First-principles data

We ran r²SCAN+rVV10 on the reaction Cl* + H2 → H* + HCl on Cu(100), with half a layer of Cl in fourfold hollows (c(2×2)) (A = 1.01 nm² per cell) and found that its zero-point correction to the transition-state energy (relative to the separated reactants) is 0.05 eV.

We ran PBEsol on HSE06 geometries on a vacancy–vacancy defect pair (v_{N}–v_{Ga}) in wurtzite gallium(III) nitride (space group P6_3mc, hexagonal) (charge +3, spin 3/2, about Cs symmetry, nucleus: Ga with 4 N at 1.94 to 1.95 Å, 3.51 Å from the atom with the most spin, mean of 2 alike) (remark: a state with opposed spins is lower; the ground state is unsure; the sign means little, as η is near 1) and found that its quadrupole coupling eQVzz/h of ⁶⁹Ga is 1.76 MHz.

We ran r²SCAN+rVV10 on polar orthorhombic (Pca21) ZrO2 with Sc on 6.25% of the cation sites and compensating vacancies on 1.56% of the O sites (Zr30Sc2O63 SQS (one configuration), (001) film strained biaxially by +1%, collective polarization reversal, anions crossing the cation planes, Pbcm-mediated) (remark: not checked against measurements) and found that its switching barrier is 136.7 meV per formula unit, its energy of the reversed state relative to the start, with the dopants left in place is 1.6 meV per formula unit and its spontaneous polarization (half the charge switched along c) is 67.5 μC/cm².

When amorphous InGaZnO4 containing an H_i defect (-1 charge state, hydroxyl O coordinated to Ga (1.96 Å), Zn (2.16 Å) and Ga (2.17 Å), H 1.71 Å from its second-nearest O) is calculated with r²SCAN (remark: a learned potential made the glass; this method's wavenumbers just missed their lab check), the harmonic O-H stretch wavenumber is 3348 cm-1, the O-H bond length is 0.984 Å and the Bader charge of H is 0.60 e.

We ran LAK on r²SCAN geometries on an O atom (bonded to 1 In and 2 Ga at 1.86 to 2.05 Å) in amorphous mixed oxide of indium, gallium and zinc in the atomic proportions 2:1:1 (quenched, defect-free, sample ID 7) (remark: such values missed their lab check; a learned potential made the glass) and found that its quadrupole coupling C_Q of ¹⁷O is 6.07 MHz.

When a normal Si-Si bond with added oxygen near the Si(001)/SiO2 interface in model 3 (z = 1.6 Å into Si, with z = 0 at interface 1) is calculated with HISS (remark: one site in one model; a metastable level in HSE06; the defect moves or rebonds away from this site; the same calculation in HSE06 missed its lab check), the transition level above valence band of Si (+2/+1) is 0.55 eV.

We ran r²SCAN+rVV10//rev-vdW-DF2 on Ni(111) slab with a SiH adsorbate layer (in-plane cell area 0.85 nm²) (remark: not checked against measurements; at best metastable in rev-vdW-DF2) and found that its mean formation energy per adsorbate (15.3 per nm², against SiH4(g) and H2(g)) is -0.75 eV.

We ran transition-state theory on rev-vdW-DF2//r²SCAN+rVV10 on the reaction C5H13O2Si* + H2O → C5H14O3Si + H* at a full inhibitor layer of trimethoxy(propyl)silane (bound by Si(nPr)(OMe)3 + H* → SiC5H13O2* + CH4O; 2.0 per nm²) on non-crystalline TiO2 with 4.1 surface OH groups per square nanometer (supercell area 1.46 nm², p_gas = 10 Pa) (remark: r2SCAN+rVV10 missed its lab check on layers' densities and losses; one patch of a glass that a learned potential made; the reference surface relaxed to a lower form) and found that its log10 of the rate constant of the reaction from the adsorbed state in s⁻¹ (250 °C) is -1.8.

When the wet-etch reaction in which aqueous OH⁻ breaks the Ge-Ge bond of germanium modeled as a GeH2(GeH3)-GeH3 cluster (direct mechanism with no adduct intermediate, 3 additional explicit waters, etchant concentration 1 mol/L) is calculated with LC-ωPBE-D3(BJ)/SMD//B3LYP-D4 (remark: this method missed its lab check; ωB97M-V's barriers for Ge and SiGe are far above those from measured etch rates), the Gibbs energy barrier at 25 °C (largest rise from the reactants or any minimum reached first) is 120.1 kJ/mol and the log10 of the Eyring rate per bond in s⁻¹ (25 °C, 1 mol/L of etchant) is -8.3.

When Ca+Zr co-substituted rocksalt Al0.75Sc0.25N (cation-site fractions: 4.17% Ca, 4.17% Zr) (zero stress, one Al32Sc12Zr2Ca2N48 special quasirandom structure (SQS)) is calculated with r²SCAN+rVV10, the volume per cation site is 19.00 Å³.

We ran ωB97X-D3(BJ) on gaseous NiCl2(cod)⁻ (doublet, anion of: dichloro(1,5-cyclooctadiene)nickel) and found that its Hirshfeld charge on the Ni atom is 0.10 e, its Hirshfeld charge on each Cl atom is -0.48 e, its Hirshfeld charge on the 1,5-cyclooctadiene ligand is -0.14 e, its Hirshfeld spin population on the Ni atom is 0.98, its Hirshfeld spin population on each Cl atom is 0.01 and its Hirshfeld spin population on the 1,5-cyclooctadiene ligand is -0.01.

When a substitutional Ru impurity at the Ti site (Ru_{Ti}) in ordered PbZr0.5Ti0.5O3 (space group R3m, rhombohedral) is calculated with HSE06 (remark: less sure for a partly filled d or f shell; the host's gap is unsure), the transition level above valence band (+1/0) is 1.50 eV, the transition level below conduction band (+1/0) is 2.43 eV, the transition level above valence band (0/-1) is 2.09 eV, the transition level below conduction band (0/-1) is 1.83 eV, the transition level above valence band (-1/-2) is 2.74 eV and the transition level below conduction band (-1/-2) is 1.18 eV.

When the gas-phase reaction B(NEtMe)3 + H2S → B(NEtMe)2(SH) + HNEtMe is calculated with transition-state theory on r²SCAN-D4//PBE0-D3(BJ) (remark: not checked against measurements; the barrier from the reactants' complex may be much higher), the log10 of the rate per molecule in s⁻¹ under 100 Pa of the co-reactant (200 °C) is -5.9, the log10 of the rate per molecule in s⁻¹ under 100 Pa of the co-reactant (300 °C) is -4.5 and the log10 of the rate per molecule in s⁻¹ under 100 Pa of the co-reactant (400 °C) is -3.5.

When the gas-phase reaction ZrH(OMe)3 → ZrH(OMe)2 + OMe is calculated with CCSD(T)//PBE0-D3(BJ) (remark: not checked against measurements), the bond dissociation enthalpy at 298 K is 503.8 kJ/mol.

We ran RPBE//r²SCAN+rVV10 on the reaction Co* + Cl* + HNMe2(g) → Co(NMe2)* + HCl(g) at a top Co atom (originally bonded to 5 Cl) on CoCl2 (10-14) surface (surface area of 1.49 nm² per cell) (remark: not checked against measurements) and found that its reaction energy of the ligand's uptake is 0.92 eV.

When Ga-doped rocksalt AlN with 50% of the cation sites substituted (zero stress, one Al24Ga24N48 special quasirandom structure (SQS)) is calculated with r²SCAN, the lattice constant a is 4.133 Å.

We ran r²SCAN+rVV10 on polar orthorhombic (Pca21) HfO2 with Ca on 3.12% of the cation sites and compensating vacancies on 1.56% of the O sites ((111) film at 0% biaxial strain, one quasi-random Hf31CaO63 cell, uniform polarization reversal through the tetragonal structure) (remark: this method missed its lab check; real films switch at far lower fields) and found that its intrinsic coercive field from the path's steepest slope (forward) is 15.6 MV/cm and its intrinsic coercive field from the path's steepest slope (backward) is 13.1 MV/cm.

When a substitutional Cd impurity at the Si site (Cd_{Si}) in low quartz (silicon dioxide) (spin state with total moment 1 μB for defect charge -1 and 0 μB for defect charge -2) is calculated with DD-r²SCAN (remark: such values missed their lab check), the relaxation energy (charge -1, from the geometry of charge -2) is 1.52 eV, the Huang Rhys factor (charge -1, from the geometry of charge -2) is 71, the effective phonon energy (charge -1, along the -1/-2 configuration coordinate) is 17 meV, the relaxation energy (charge -2, from the geometry of charge -1) is 1.83 eV, the Huang Rhys factor (charge -2, from the geometry of charge -1) is 69 and the effective phonon energy (charge -2, along the -1/-2 configuration coordinate) is 22 meV.

We ran vdW-DF2 on SiMe2(NMe2)2 adsorbed on bare Co(0001) (undissociated, 1.19 molecules/nm²) (remark: the same calculation in r2SCAN+rVV10 missed its lab check) and found that its adsorption energy (negative if bound) is -0.61 eV.

When 4H-SiC:In (P63mc, [In] = 1.0×10²¹ cm⁻³, 2.08% of Si sites) (neutral dopants periodically arranged on hexagonal sites (4 C neighbors, symmetry 3m), undoped lattice constants from r2SCAN, SOC omitted) is calculated with r²SCAN (remark: the same calculation in HSE06 missed its lab check; another form is close in energy, and other methods may prefer it), the computed change in the band gap (undoped host with as many holes in jellium) is 0.025 eV, the optical effective mass (undoped host with as many holes in jellium) is 1.08 m_e and the unscreened plasma energy (undoped host with as many holes in jellium) is 1.13 eV.

When the reaction MoF6* → MoF5* + F* on Mo(321) precovered with 10.8 H per nm² (1.11 nm² cell) is calculated with RPBE//rev-vdW-DF2 (remark: an adsorbed state may be short-lived; a ligand has nearly left the adsorbed molecule; further bonds break past the saddle), the activation barrier from the adsorbed reactant is 0.00 eV.

When the gas-phase reaction SiCl3(NHiPr) → SiHCl3 + HN=CMe2 is calculated with CCSD(T)//PBE0-D3(BJ) (remark: not checked against measurements), the reaction enthalpy at 298 K is 155.1 kJ/mol.

We ran ωB97M-V/C-PCM//B3LYP-D4 on the aqueous-phase reaction between H2O2 and Ge(OH)3(OGeF2(OH)) producing GeF2(OH)(OOH) and Ge(OH)4 (1 M undissociated species in pure water, implicit solvent only) (remark: checked against only a few measurements) and found that its Gibbs energy of reaction at 25 °C is 27.5 kJ/mol.

We ran harmonic transition-state theory on optB88-vdW//rev-vdW-DF2 on H transfer from adsorbed Hacac to the Ru(10-15) surface to form adsorbed acetylacetonate (Hacac: acetylacetone (enol), acac: acetylacetonate) (remark: the same calculation in rev-vdW-DF2 missed its lab check on barriers) and found that its log10 of the forward rate constant in s⁻¹ (200 °C) is 7.9, its log10 of the forward rate constant in s⁻¹ (300 °C) is 8.8, its log10 of the forward rate constant in s⁻¹ (400 °C) is 9.4, its log10 of the backward rate constant in s⁻¹ (300 °C, per site at unit coverages) is 1.9 and its log10 of the reaction probability per collision from the gas (300 °C) is 0.0.

We ran PBE0-D3(BJ)//ωB97X-D3(BJ) on the gas-phase dissociation TeH(NMe2) → Te(NMe2) + H (remark: not checked against measurements) and found that its bond dissociation energy at 0 K is 2.41 eV.

We ran PBE0-D3(BJ)//ωB97X-D3(BJ) on the splitting of a free IrHCl molecule into neutral IrCl and H fragments (remark: not checked against measurements) and found that its bond dissociation energy at 0 K is 2.85 eV.

When an O atom (bonded to 3 Ga; 3.94 Å from the defect) at an O vacancy holding one H (charge +1; as H on metal; the missing O was bonded to 3 Ga; nearest metals Ga at 1.7 Å, Ga at 1.8 Å, Ga at 2.2 Å, Ga at 3.5 Å and Ga at 3.5 Å) in amorphous ternary oxide containing gallium and zinc in a mole ratio of 5 to 1 is calculated with HSE06 on r²SCAN geometries (remark: such values missed their lab check; a learned potential made the glass), the quadrupole coupling C_Q of ¹⁷O is 5.07 MHz.

We ran a collision-limit estimate on r²SCAN-D4//PBE0-D3(BJ) on the gas-phase reaction Rh(MeCp)(CO)2 → Rh(MeCp)(CO) + CO (remark: not checked against measurements; the program warned about an electronic state; a ground state's spin is unsure) and found that its log10 of an upper bound on the high-pressure rate constant in s⁻¹ (200 °C) is -9.4, its log10 of an upper bound on the high-pressure rate constant in s⁻¹ (300 °C) is -4.7 and its log10 of an upper bound on the high-pressure rate constant in s⁻¹ (400 °C) is -1.3.

We ran ωB97M-V//ωB97X-D3(BJ) on the gas-phase dissociation GaMe2(tBu)⁻ → GaMe2⁻ + tBu (remark: not checked against measurements; the ion is at best metastable) and found that its dissociation energy at 0 K is 1.74 eV.

When an isolated pair of neutral H and Ga atoms (lowest electronic state found, relative to the separate atoms) is calculated with scalar-relativistic CCSD(T) (remark: not checked against measurements), the interaction energy (0.6 Å apart) is 39.83 eV, the interaction energy (0.7 Å apart) is 23.78 eV, the interaction energy (0.8 Å apart) is 13.84 eV, the interaction energy (0.9 Å apart) is 7.486 eV, the interaction energy (1 Å apart) is 3.393 eV and the interaction energy (1.1 Å apart) is 0.770 eV.

When the aqueous oxidation of the Si-Si bond of SiH2(OH)-SiH2PH2 (a cluster model of phosphorus-doped silicon) by H2O2 (alternative path (not the lowest found) via multi-step oxidation, 3 extra explicit waters, 1 M etchant) is calculated with LC-ωPBE-D3(BJ)/SMD//B3LYP-D4 (remark: this method missed its lab check), the Gibbs energy barrier at 25 °C (largest rise from the reactants or any minimum reached first) is 120.9 kJ/mol.

When an interstitial O2 molecule in amorphous In-Zn oxide (In:Zn = 5:1) (charge 0, as a triplet O2 molecule, with O bonded to In at 2.64 Å, and O bonded to In at 2.47 Å) is calculated with r²SCAN (remark: a learned potential made the glass), the O-O bond length is 1.216 Å, the highest harmonic wavenumber of the defect's atoms, with the host held is 1475 cm-1 and the mean Bader charge of that O is -0.08 e.